Simulation summary

SnNbO4 (C2/c), neutral O vacancy; DFT (r2SCAN); net moment change per monovacancy (ΔM<sub>vac</sub>): 0.00 μB
BiRhTe (No. 198), neutral missing bismuth atom; r²SCAN+rVV10; net moment change per monovacancy (ΔM<sub>vac</sub>): 0.00 μB
FeNi<sub>2</sub>O<sub>6</sub>Sb (No. 146), neutral missing iron atom; r²SCAN+U; net moment change per monovacancy (ΔM<sub>vac</sub>): 4 μB
CaCu3Mn3RuO12 (R-3), neutral O vacancy; DFT (r2SCAN); net moment change per monovacancy (ΔM<sub>vac</sub>): 2.15 μB
SrTeO4 (P21/c), neutral O vacancy; r²SCAN+rVV10; net moment change per monovacancy (ΔM<sub>vac</sub>): 0.00 μB
Au<sub>2</sub>O<sub>8</sub>Sr<sub>5</sub> (No. 139), neutral missing strontium atom; DFT (r2SCAN); net moment change per monovacancy (ΔM<sub>vac</sub>): 0.77 μB
Cu2BeGeSe4 (I-42m), neutral Se vacancy; DFT (r2SCAN); net moment change per monovacancy (ΔM<sub>vac</sub>): 0.00 μB
Y<sub>4</sub>Al<sub>2</sub>O<sub>9</sub> (yttrium aluminium monoclinic) (No. 14), neutral missing oxygen atom; DFT (r2SCAN); net moment change per monovacancy (ΔM<sub>vac</sub>): 0.00 μB
Hg3SeS2 (C2), neutral Hg vacancy; DFT (r2SCAN); net moment change per monovacancy (ΔM<sub>vac</sub>): 0.00 μB
ZnTe (F-43m), neutral Zn vacancy; DFT (r2SCAN); net moment change per monovacancy (ΔM<sub>vac</sub>): 0.00 μB
orthorhombic Nb<sub>2</sub>Ni<sub>4</sub>O<sub>9</sub> (No. 60), neutral missing oxygen atom; DFT-PBEsol; net moment change per monovacancy (ΔM<sub>vac</sub>): 0.00 μB
CuCdGaS3 (C2221), neutral S vacancy; DFT (r2SCAN); net moment change per monovacancy (ΔM<sub>vac</sub>): 0.00 μB
BiGeTe3 (P-31m), neutral Te vacancy; r²SCAN+rVV10; net moment change per monovacancy (ΔM<sub>vac</sub>): 0.00 μB
HfSiO<sub>4</sub> (hafnium(IV) silicate) (No. 141), neutral missing silicon atom; DFT (r2SCAN); net moment change per monovacancy (ΔM<sub>vac</sub>): 0.00 μB
CuGa<sub>2</sub>AsTe<sub>2</sub> (No. 119), V<sub>Te</sub><sup>0</sup>; DFT (r2SCAN); net moment change per monovacancy (ΔM<sub>vac</sub>): 0.00 μB
Nd<sub>5</sub>CuTe<sub>4</sub> (No. 87), V<sub>Te</sub><sup>0</sup>; r²SCAN+rVV10 (remark: 4f moments left out); net moment change per monovacancy (ΔM<sub>vac</sub>): 0.00 μB